Task: estimate the PBE0-D3(BJ)//ωB97X-D3(BJ) result for dissociative electron ionisation of an isolated AlCl molecule (products: Al, Cl⁺, 2 e⁻) (remark: not checked against measurements).
Answer: thermochemical reaction threshold ΔE(0 K) 18.08 eV

Q: What does PBE0-D3(BJ)//ωB97X-D3(BJ) give for the gas-phase dissociative ionization e⁻ + FeCp(SiH3)(CO)2 → Fe(SiH3)(CO)2 + Cp⁺ + 2 e⁻ (remark: not checked against measurements; the double hybrid and the other functionals disagree; a ground state's spin is unsure)?
A: The thermochemical reaction threshold ΔE(0 K) is 12.35 eV.

Task: estimate the B2GP-PLYP-D3(BJ)//ωB97X-D3(BJ) result for the gas-phase dissociative electron attachment e⁻ + GaHMe2 → GaHMe⁻ + CH3 (remark: not checked against measurements).
Answer: thermochemical reaction threshold ΔE(0 K) 2.23 eV

Task: estimate the ωB97M-V//ωB97X-D3(BJ) result for the gas-phase dissociative electron attachment e⁻ + MgMeCl → MgMe⁻ + Cl (remark: not checked against measurements).
Answer: thermochemical reaction threshold ΔE(0 K) 4.10 eV

Q: What does PBE0-D3(BJ)//ωB97X-D3(BJ) give for the gas-phase dissociative electron attachment e⁻ + SiF(NHMe) → Si(NHMe) + F⁻ (remark: not checked against measurements)?
A: The thermochemical reaction threshold ΔE(0 K) is 2.88 eV.

Task: estimate the B2GP-PLYP-D3(BJ)//ωB97X-D3(BJ) result for the gas-phase ion-pair formation e⁻ + Ga(Me-amd) → Ga⁺ + Me-amd⁻ + e⁻ (Me-amd: N,N'-dimethylacetamidinato) (remark: not checked against measurements).
Answer: thermochemical reaction threshold ΔE(0 K) 8.00 eV

Task: estimate the PBE0-D3(BJ)//ωB97X-D3(BJ) result for the reaction AlOI(g) + e⁻ → AlI⁺(g) + O⁻(g) + e⁻ (remark: not checked against measurements).
Answer: thermochemical reaction threshold ΔE(0 K) 11.52 eV

Task: estimate the CCSD(T)//ωB97X-D3(BJ) result for the gas-phase dissociative electron attachment e⁻ + AsCl2(NHMe) → AsCl2 + NHMe⁻ (remark: not checked against measurements).
Answer: thermochemical reaction threshold ΔE(0 K) 2.40 eV

Q: What does r2SCAN-D4//ωB97X-D3(BJ) give for the gas-phase dissociative electron attachment e⁻ + InMe3(OMe2) → InMe3⁻ + Me2O (remark: not checked against measurements)?
A: The thermochemical reaction threshold ΔE(0 K) is 0.19 eV.

Q: What does ωB97M-V//ωB97X-D3(BJ) give for the gas-phase ion-pair formation e⁻ + SiMe3(NEt2) → SiMe3⁻ + NEt2⁺ (rearranged) + e⁻ (remark: not checked against measurements)?
A: The thermochemical reaction threshold ΔE(0 K) is 8.28 eV.

Q: What does PBE0-D3(BJ)//ωB97X-D3(BJ) give for the gas-phase dissociative electron attachment e⁻ + YCl2(OMe) → YCl(OMe) + Cl⁻ (remark: not checked against measurements)?
A: The thermochemical reaction threshold ΔE(0 K) is 1.69 eV.

Q: What does ωB97M-V//ωB97X-D3(BJ) give for the gas-phase ion-pair formation e⁻ + In(hmds) → In⁺ + hmds⁻ + e⁻ (hmds: bis(trimethylsilyl)amido) (remark: not checked against measurements)?
A: The thermochemical reaction threshold ΔE(0 K) is 6.66 eV.

Q: What does B2GP-PLYP-D3(BJ)//ωB97X-D3(BJ) give for the gas-phase ion-pair formation e⁻ + ZrF4(NCMe) → ZrF4⁻ + MeCN⁺ + e⁻ (NCMe: acetonitrile) (remark: not checked against measurements)?
A: The thermochemical reaction threshold ΔE(0 K) is 12.32 eV.

Q: What does ωB97M-V//ωB97X-D3(BJ) give for the gas-phase ion-pair formation e⁻ + P(tBu)Cl2 → P(tBu)Cl⁺ + Cl⁻ + e⁻ (remark: not checked against measurements)?
A: The thermochemical reaction threshold ΔE(0 K) is 7.64 eV.

Q: What does ωB97M-V//ωB97X-D3(BJ) give for gas-phase NH2⁺ formation via e⁻ + SiH(NH2)3 → SiH(NH2)2 + NH2⁺ + 2e⁻ (remark: not checked against measurements)?
A: The thermochemical reaction threshold ΔE(0 K) is 15.90 eV.

Task: estimate the r2SCAN-D4//ωB97X-D3(BJ) result for the gas-phase ion-pair formation e⁻ + Ge(CH2tBu)Cl3 → Ge(CH2tBu)Cl2⁺ + Cl⁻ + e⁻ (remark: not checked against measurements).
Answer: thermochemical reaction threshold ΔE(0 K) 7.63 eV

Q: What does CCSD(T)//ωB97X-D3(BJ) give for gas-phase OH⁺ formation via e⁻ + ZrF3(OH) → ZrF3 + OH⁺ + 2e⁻ (remark: not checked against measurements)?
A: The thermochemical reaction threshold ΔE(0 K) is 18.52 eV.

Q: What does PBE0-D3(BJ)//ωB97X-D3(BJ) give for the gas-phase ion-pair formation e⁻ + SiBrI3 → SiI3⁺ + Br⁻ + e⁻ (remark: not checked against measurements)?
A: The thermochemical reaction threshold ΔE(0 K) is 7.53 eV.

Task: estimate the PBE0-D3(BJ)//ωB97X-D3(BJ) result for the formation of the Sn(OAc)⁺/OAc⁻ ion pair in electron collisions with free Sn(OAc)2 molecules (remark: not checked against measurements).
Answer: thermochemical reaction threshold ΔE(0 K) 7.56 eV

Task: estimate the ωB97M-V//ωB97X-D3(BJ) result for the gas-phase ion-pair formation e⁻ + SiCl3(NEt2) → SiCl3⁻ + NEt2⁺ (rearranged) + e⁻ (remark: not checked against measurements).
Answer: thermochemical reaction threshold ΔE(0 K) 6.28 eV

Q: What does CCSD(T)//ωB97X-D3(BJ) give for the gas-phase dissociative ionization e⁻ + AlMe(SiH3) → AlMe + SiH3⁺ + 2 e⁻ (remark: not checked against measurements)?
A: The thermochemical reaction threshold ΔE(0 K) is 9.49 eV.

Q: What does B2GP-PLYP-D3(BJ)//ωB97X-D3(BJ) give for the gas-phase dissociative electron attachment e⁻ + Si(OMe)3(OCH2CF3) → Si(OMe)3 + OCH2CF3⁻ (remark: not checked against measurements)?
A: The thermochemical reaction threshold ΔE(0 K) is 2.94 eV.

Task: estimate the B2GP-PLYP-D3(BJ)//ωB97X-D3(BJ) result for the gas-phase dissociative ionization e⁻ + SiCl2(OEt) → SiCl2 + OEt⁺ (rearranged) + 2 e⁻ (remark: not checked against measurements).
Answer: thermochemical reaction threshold ΔE(0 K) 9.40 eV

Task: estimate the PBE0-D3(BJ)//ωB97X-D3(BJ) result for the gas-phase dissociative ionization e⁻ + VO(OiPr) → VO⁺ + OiPr + 2 e⁻ (remark: not checked against measurements).
Answer: thermochemical reaction threshold ΔE(0 K) 11.25 eV